Calculated properties

Q: What does PBE give for LaTaSiO6 (C2221)?
A: The heat of formation is -3.04 eV/atom.

Task: estimate the r2SCAN result for EuTl2 (P6_3/mmc, #194).
Answer: ρ_calc 10.34 g/cc, energy above the lowest-energy combination of other phases -22 meV atom⁻¹, E_coh per atom 2.55 eV/atom and DOS at the Fermi level 0.20 per eV per atom

Task: estimate the HSEsol result for PbSi2O6 (P-31m, #162).
Answer: average volume per atom 9.4 Å³/atom

Task: estimate the r2SCAN result for TiRhGa (P6_3/mmc, #194).
Answer: ρ_calc 8.42 g/cc, energy above the lowest-energy combination of other phases 20 meV atom⁻¹, E_coh per atom 5.11 eV/atom and DOS at the Fermi level 0.55 per eV per atom

Q: What does r2SCAN give for BiAu3I6 (P312, #149)?
A: The clamped-ion permittivity ε_∞ computed with the r2SCAN functional is 6.06.

Q: What does HSE06 give for BaAlSiH (P3m1, #156)?
A: The calculated lowest direct bandgap is 1.64 eV.

Q: What does r2SCAN give for LaEuAlO4 (I4mm, #107)?
A: The bulk modulus B is 165 GPa.

Q: What does r2SCAN give for LaAuIn (P-6m2, #187)?
A: The ρ_calc is 9.57 g/cc, the E_coh per atom is 4.08 eV/atom and the DOS at the Fermi level is 0.45 per eV per atom.

Q: What does r2SCAN give for Ba4PbBi2 (I-42d, #122)?
A: The ρ_calc is 6.33 g/cc, the energy above the lowest-energy combination of other phases is 82 meV atom⁻¹, the E_coh per atom is 3.20 eV/atom and the DOS at the Fermi level is 0.23 per eV per atom.

Task: estimate the r2SCAN+U+rVV10 result for VIBr2 (P-1).
Answer: max. atomic moment 1.84 μB, μ_0M_s 0.00 T and ferromagnetic stabilization energy relative to the lowest competing magnetic order -24.5 meV per magnetic atom

Task: estimate the r2SCAN+rVV10 result for AgGaCl6 (P2/c, #13).
Answer: ρ_calc 2.99 g/cc, energy above the lowest-energy combination of other phases 87 meV atom⁻¹ and E_coh per atom 2.61 eV/atom

Task: estimate the an independent-particle absorption spectrum (r2SCAN+rVV10, shifted to HSE06's gap) result for BaSrP2Se6 (P2_1, #4) (gap: HSE06, wavelength: 589, thickness: 500).
Answer: calculated optical absorption edge minus bandgap 0.15 eV, polarization-dependent absorption edge shift 0.15 eV, optical absorption coefficient α at 589 nm 0.00 per μm, photovoltaic efficiency limit for an absorber thickness of 500 nm 2.2 %, index of refraction at 589 nm 2.59 and birefringence Δn at 589 nm 0.120

Q: What does r2SCAN+U give for RbCuCrF6 (C2, #5)?
A: The heat of formation is -2.69 eV/atom.

Q: What does HSE06 give for thallium bismuth selenide (TlBiSe2) (R-3m, #166)?
A: The calculated lowest direct bandgap is 0.47 eV.

Q: What does r2SCAN give for LiCrW2O8 (P2, #3)?
A: The ρ_calc is 7.26 g/cc, the energy above the lowest-energy combination of other phases is -6 meV atom⁻¹ and the E_coh per atom is 6.03 eV/atom.

Experimentally, Rb2O (antifluorite, Fm-3m) has a formation enthalpy of -330 kJ/mol (298 K).
Q: What does PBE give for rubidium monoxide (Rb2O) (P4_2/mnm, #136) (no spin)?
A: The heat of formation is -0.88 eV/atom.